DFT results

elementary step CH3I* + * → CH3* + I* on Mo(321)
functional: rev-vdW-DF2
C-I distance in the transition state (breaking bond): 2.46 Å
magnitude of the transition state's imaginary frequency (rigid slab): 210 cm-1
net Bader charge on the adsorbate in the transition state: -0.24 e
zero-point correction to the forward barrier: -0.05 eV